Computed values

* ordered Hg$_{0.5}$Zn$_{0.5}$Se (P-4m2), hole carriers: r2SCAN + SOC (remark: The undoped crystal's own electrons and holes change the coefficient by 10 μV/K or more up to 10¹⁸ per cm³ at 600 K and up to 10¹⁹ at 900 K, and the second set's often at heavier doping and lower temperature too. Those values, of which some even have their sign reversed, hang on the gap, and on giving electrons and holes the same relaxation time. r2SCAN usually makes a gap too narrow. HSE06 gives these bands a gap of 0.79 eV) Seebeck coefficient α for a doping density of 1e+18/cm³ at 900 K -125 uV/K, Seebeck coefficient α for a doping density of 1e+19/cm³ at 900 K 258 uV/K, Seebeck coefficient α for a doping density of 1e+20/cm³ at 900 K 270 uV/K, Seebeck coefficient α for a doping density of 1e+21/cm³ at 900 K 126 uV/K
* BiCa$_4$AsO (I4mm), hole carriers: HSE06 + SOC Seebeck coefficient α for a doping density of 1e+18/cm³ at 900 K 547 uV/K, Seebeck coefficient α for a doping density of 1e+19/cm³ at 900 K 352 uV/K, Seebeck coefficient α for a doping density of 1e+20/cm³ at 900 K 177 uV/K, Seebeck coefficient α for a doping density of 1e+21/cm³ at 900 K 82 uV/K
* HgAgSbSe$_2$ (P2$_1$/m), hole carriers: r2SCAN + SOC (remark: The undoped crystal's own electrons and holes change the coefficient by 10 μV/K or more up to 10¹⁸ per cm³ at 300 K, up to 10¹⁹ at 600 K and up to 10²⁰ at 900 K, and the second set's often at heavier doping and lower temperature too. Those values, of which some even have their sign reversed, hang on the gap, and on giving electrons and holes the same relaxation time. r2SCAN usually makes a gap too narrow. HSE06 gives these bands a gap of 0.33 eV) Seebeck coefficient α for a doping density of 1e+18/cm³ at 900 K -69 uV/K, Seebeck coefficient α for a doping density of 1e+19/cm³ at 900 K -33 uV/K, Seebeck coefficient α for a doping density of 1e+20/cm³ at 900 K 171 uV/K, Seebeck coefficient α for a doping density of 1e+21/cm³ at 900 K 125 uV/K
* Ca$_2$GeSe$_3$ (Immm), hole carriers: r2SCAN + SOC Seebeck coefficient α for a doping density of 1e+18/cm³ at 900 K 722 uV/K, Seebeck coefficient α for a doping density of 1e+19/cm³ at 900 K 524 uV/K, Seebeck coefficient α for a doping density of 1e+20/cm³ at 900 K 325 uV/K, Seebeck coefficient α for a doping density of 1e+21/cm³ at 900 K 120 uV/K
* PdCaSeO$_6$ (P312), negative charge carriers (e⁻): r2SCAN + SOC Seebeck coefficient α for a doping density of 1e+18/cm³ at 900 K -832 uV/K, Seebeck coefficient α for a doping density of 1e+19/cm³ at 900 K -634 uV/K, Seebeck coefficient α for a doping density of 1e+20/cm³ at 900 K -435 uV/K, Seebeck coefficient α for a doping density of 1e+21/cm³ at 900 K -237 uV/K
* Li2ZnGeS4 (Pc), holes: HSE06 + SOC Seebeck coefficient α for a doping density of 1e+18/cm³ at 900 K 740 uV/K, Seebeck coefficient α for a doping density of 1e+19/cm³ at 900 K 542 uV/K, Seebeck coefficient α for a doping density of 1e+20/cm³ at 900 K 347 uV/K, Seebeck coefficient α for a doping density of 1e+21/cm³ at 900 K 166 uV/K
* Hf$_7$Sr$_2$O$_{16}$ (R-3), negative charge carriers (e⁻): r2SCAN + SOC Seebeck coefficient α for a doping density of 1e+18/cm³ at 900 K -788 uV/K, Seebeck coefficient α for a doping density of 1e+19/cm³ at 900 K -590 uV/K, Seebeck coefficient α for a doping density of 1e+20/cm³ at 900 K -392 uV/K, Seebeck coefficient α for a doping density of 1e+21/cm³ at 900 K -196 uV/K
* ordered Mg$_{0.25}$Zn$_{0.75}$O (Pmn2$_1$), hole carriers: r2SCAN + SOC Seebeck coefficient α for a doping density of 1e+18/cm³ at 900 K 831 uV/K, Seebeck coefficient α for a doping density of 1e+19/cm³ at 900 K 633 uV/K, Seebeck coefficient α for a doping density of 1e+20/cm³ at 900 K 435 uV/K, Seebeck coefficient α for a doping density of 1e+21/cm³ at 900 K 241 uV/K